Simulation summary

Within DFT-PBEsol, I substituting for Se (3-fold site) in a sheet of hafnium selenide (HfSe₃) (sublattice concentration 1/48) is found to have a computed gap between filled and empty levels of 0.000 eV. Within DFT-r2SCAN, P substituting for Te (site 1 of 4) in magnesium beryllium cadmium telluride (MgBeCd₂Te₄) (P1, #1) (sublattice concentration 1/16) is found to have a substitution energy of 1.67 eV. Within r2SCAN+rVV10, a 2D sheet of tantalum chromium oxide (Ta₂Cr₂O₁₁) (R3̄m, #166) (1-layer) (remark: doubtful) is found to have a hole mass (harmonic mean over directions) of 1.470 m_e. Within HISS, a (101̄0)-oriented surface of calcium tin oxide (Ca₆Sn₂O) (P3̄m1, #164) (11.9 Å thin film) is found to have a computed band gap of 0.63 eV. Within DFT-HSE06, Te substituting for S (site 2 of 3) in BeZn₅S₃Se₃ (Cm, #8) (sublattice concentration 1/9) is found to have a substitution energy of 0.98 eV. Within DFT-PBEsol, Ti substituting for Ga in L12 Fe₃Ga (Pm3̄m, #221) (dopant: Ti, 11.1%) (remark: doubtful) is found to have a lattice constant a of 3.600 Å, a mean distance from the doped site to its 12 nearest neighbours of 2.579 Å and a change in volume per atom of 0.155 %. Within DFT-HSE06, magnesium copper arsenide (MgCuAs) (P3m1, #156) is found to have a computed band gap of 0.00 eV. Ag₆SiGeTe₈ (Pm, #6) was studied in DFT-PBEsol, where its volume equals 29.6 Å³/atom. Within LAK, Ge substituting for Ga in Ga₂Al₄AsSb₅ (Pmm2, #25) (sublattice concentration 1/8) (remark: doubtful) is found to have a net spin moment of the cell of 0.257 μB and a largest spin moment on one atom of 0.045 μB. Within DFT-r2SCAN, manganese nitride (MnN) (I4/m, #87) is found to have a lattice constant a of 7.486 Å, a lattice constant c of 3.014 Å, a density of 5.423 g/cm³, a mean distance to the nearest neighbour of 1.804 Å and a shortest distance between two atoms of 1.804 Å. Within PET-OMat-S (machine-learned potential), the neutral Ge vacancy (site 3 of 6) in ordered Sn₀.₂₅Ge₀.₇₅ (C2/m, #12) (supercell size: 32 atoms, chemical potential limit: Sn-rich) is found to have a defect formation energy of 2.18 eV. Within DFT-HSE06, Ag substituting for Ni in Pt-Ni-Cu compound PtNi₂Cu₅ (Pbam, #55) (sublattice concentration 1/8) is found to have a density of states within about 0.4 eV of the Fermi level of 0.361 states/eV per atom.